How well do first-principles methods describe bridgmanite (MgSiO3) (Pnma)?

Density
- calculated, r²SCAN+U: 4.1 g/cm³
- calculated, DFT-HSE06: 4.12 g/cm³
- calculated, DFT-r2SCAN: 4.1 g/cm³
- calculated, DFT (LDA): 4.169 g/cm³
- calculated, r²SCAN0: 4.19 g/cm³
- calculated, DFT-PBEsol: 4.072 g/cm³
- lab: 4.108 g/cm³ (orthorhombic perovskite, single crystal, 298 K)

Debye temperature
- calculated, DFT-PBEsol: 1047 K
- calculated, DFT-r2SCAN: 1077 K
- calculated, rigid-ion Morse (force field): 908.9 K
- calculated, MACE-MPA-0 (machine-learned potential): 1011 K
- calculated, SG4: 1049 K
- lab: 1094 K (perovskite, 298 K, from elastic constants, sound velocities)

Formation energy
- calculated, SevenNet-0 (machine-learned potential): -2.631 eV/atom
- calculated, r²SCAN+rVV10: -2.94 eV/atom
- calculated, DFT-PBE: -2.619 eV/atom
- calculated, SevenNet-0+D3(BJ) (machine-learned potential): -2.771 eV/atom
- calculated, MACE-MPA-0 (machine-learned potential): -2.74 eV/atom
- calculated, DFT (LDA): -3.084 eV/atom
- calculated, r²SCAN+U: -2.957 eV/atom
- calculated, DFT-r2SCAN: -2.868 eV/atom
- calculated, MACE-MPA-0+D3(BJ) (machine-learned potential): -2.877 eV/atom
- calculated, the RPA on formation and cohesion (on r²SCAN's orbitals): -2.94 eV/atom
- calculated, DFT-HSE06: -2.729 eV/atom
- calculated, DFT-PBEsol: -2.788 eV/atom
- calculated, SCAN+rVV10: -3.013 eV/atom
- calculated, r²SCAN0: -2.936 eV/atom
- lab: -1450 kJ/mol, or -3.0056 eV/atom (formation enthalpy, perovskite, 298 K)